{"compound": "tetragonal Ir2ErSi2", "space_group": "I4/mmm", "method": "DFT (r2SCAN)", "K0 [GPa]": 195}
{"compound": "orthorhombic AlPtY", "space_group": "Pnma", "method": "DFT (r2SCAN)", "K0 [GPa]": 121}
{"compound": "YMn2B2", "space_group": "I4/mmm", "method": "DFT (r2SCAN)", "K0 [GPa]": 123}
{"compound": "tetragonal RhNb", "space_group": "P4/mmm", "method": "DFT (r2SCAN)", "K0 [GPa]": 237}
{"compound": "rhombohedral Pt6Sr2SiP", "space_group": "R-3m", "method": "DFT (r2SCAN)", "K0 [GPa]": 138}
{"compound": "β-MoMgO4", "space_group": "C2/m", "method": "DFT (r2SCAN)", "K0 [GPa]": 94}
{"compound": "CaCu5-type Fe5Y", "method": "DFT (r2SCAN)", "K0 [GPa]": 119}
{"compound": "rhombohedral Au4MgY2La", "space_group": "R-3m", "method": "DFT (r2SCAN)", "K0 [GPa]": 70}